Computed values

Task: estimate the DFT (r2SCAN) result for the (20-21) surface of hexagonal IrNW2 (P-6m2, hexagonal).
Answer: surface energy per unit area 3.21 J/m^2

Q: What does DFT-PBEsol give for the (10-13) surface of hexagonal N2TiW (P6_3/mmc, hexagonal)?
A: The surface energy per unit area is 1.59 J/m^2.

Task: estimate the r2SCAN+rVV10 result for the (0001) surface of Cu2ZnGaSi2P3S3 (P31).
Answer: surface energy per unit area 0.96 J/m^2

Q: What does r2SCAN+rVV10 give for the (121) surface of MgCd4S5 (I-4) (remark: may be polar)?
A: The surface energy per unit area is 0.82 J/m^2.

Q: What does DFT (r2SCAN) give for the (10-1) surface of NbP2 (C2/m)?
A: The surface energy per unit area is 1.23 J/m^2.

Task: estimate the r2SCAN+U result for the (110) surface of monoclinic Cu6LuO22Ta7 (C2, monoclinic).
Answer: surface energy per unit area 1.30 J/m^2

Q: What does DFT (r2SCAN) give for the (10-1) surface of K7NaNb8O16F16 (Pm)?
A: The surface energy per unit area is 0.41 J/m^2.

Task: estimate the r2SCAN+rVV10 result for the (010) surface of orthorhombic Ga5P3Se3 (Pmc2_1, orthorhombic).
Answer: surface energy per unit area 0.64 J/m^2

Q: What does r2SCAN+rVV10 give for the (110) surface of tetragonal Hf2Si3 (I-4m2, tetragonal)?
A: The surface energy per unit area is 2.00 J/m^2.

Task: estimate the r2SCAN+rVV10 result for the (01-12) surface of rhombohedral AgTe3 (R-3m, rhombohedral).
Answer: surface energy per unit area 0.31 J/m^2

Task: estimate the DFT (r2SCAN) result for the (110) surface of Zn2SeS (P-4m2).
Answer: surface energy per unit area 0.66 J/m^2

Task: estimate the r2SCAN+rVV10 result for the (21-30) surface of In6AsP5 (P31m).
Answer: surface energy per unit area 0.75 J/m^2

Task: estimate the r2SCAN+rVV10 result for the (130) surface of orthorhombic S2Si.
Answer: surface energy per unit area 0.13 J/m^2

Task: estimate the DFT (r2SCAN) result for the (110) surface of monoclinic S6Se2V5 (C2/m, monoclinic).
Answer: surface energy per unit area 0.44 J/m^2

Q: What does DFT (r2SCAN) give for the (103) surface of Zr2CoCuGe2 (I-42d) (no spin)?
A: The surface energy per unit area is 2.17 J/m^2.

Task: estimate the DFT (r2SCAN) result for the (110) surface of V3MoN4 (Fmm2).
Answer: surface energy per unit area 2.97 J/m^2

Q: What does DFT (r2SCAN) give for the (110) surface of cubic Ag3GaIn8 (Pm-3m, cubic)?
A: The surface energy per unit area is 0.59 J/m^2.

Q: What does DFT (r2SCAN) give for the (111) surface of cubic CuScSn (F-43m, cubic)?
A: The surface energy per unit area is 1.57 J/m^2.

Task: estimate the DFT (r2SCAN) result for the (105) surface of tetragonal ordered PtHg0.2Zn0.8 (P4/mmm, tetragonal).
Answer: surface energy per unit area 1.32 J/m^2

Task: estimate the DFT (r2SCAN) result for the (100) surface of anatase-type O2Sn (I4_1/amd, tetragonal).
Answer: surface energy per unit area 1.20 J/m^2

Q: What does DFT (r2SCAN) give for the (331) surface of cubic GaInPt (F-43m, cubic)?
A: The surface energy per unit area is 0.96 J/m^2.

Task: estimate the DFT (r2SCAN) result for the (01-18) surface of rhombohedral C2NOTi4 (R-3m, rhombohedral).
Answer: surface energy per unit area 1.58 J/m^2

Task: estimate the DFT (r2SCAN) result for the (10-1) surface of monoclinic La2N3NbO3Ti (P2_1, monoclinic).
Answer: surface energy per unit area 1.38 J/m^2

Q: What does r2SCAN+rVV10 give for the (10-11) surface of rhombohedral Ag3CdIn4 (R-3m, rhombohedral)?
A: The surface energy per unit area is 0.58 J/m^2.

Q: What does DFT-PBEsol give for the (331) surface of cubic AgAuLi2 (Fm-3m, cubic)?
A: The surface energy per unit area is 0.87 J/m^2.

Task: estimate the DFT (r2SCAN) result for the (211) surface of tetragonal Au2Zn3 (I4/mmm, tetragonal).
Answer: surface energy per unit area 0.82 J/m^2

Task: estimate the DFT (r2SCAN) result for the (11-20) surface of DyNi3Al9 (R32) (no spin).
Answer: surface energy per unit area 1.65 J/m^2

Q: What does DFT (r2SCAN) give for the (0001) surface of rhombohedral ordered Ga0.2Al0.8 (R-3m, rhombohedral)?
A: The surface energy per unit area is 0.65 J/m^2.

Q: What does DFT (r2SCAN) give for the (100) surface of orthorhombic AsFeP (Pmn2_1, orthorhombic) (treated as non-magnetic)?
A: The surface energy per unit area is 1.74 J/m^2.

Q: What does DFT (r2SCAN) give for the (110) surface of orthorhombic PbPdTi (Fmm2, orthorhombic)?
A: The surface energy per unit area is 1.42 J/m^2.

Task: estimate the r2SCAN+rVV10 result for the (101) surface of Mg2Cu2SnGe (P-4m2).
Answer: surface energy per unit area 1.17 J/m^2

Q: What does DFT (r2SCAN) give for the (331) surface of cubic LaLiMg2 (Fm-3m, cubic)?
A: The surface energy per unit area is 0.80 J/m^2.